DFT results

[hybrid DFT (HSE06)] Sr₄GeS₅ (I4): lowest optical phonon at the zone centre (negative if imaginary) = -45.33 cm⁻¹
[DFT-PBEsol] Co₂NiIn₂ (R3m): lowest optical phonon at the zone centre (negative if imaginary) = 100.1 cm⁻¹